Computed values

Formula, Symmetry, Method, Result
NbRhCo4, F-43m, DFT (PBEsol), lowest optical phonon at the zone centre (negative if imaginary) 102.0 cm⁻¹
Cu2In4SbPTe4, C222, PET-MAD-S 1.6 (machine-learned potential), formation energy -0.34 eV per atom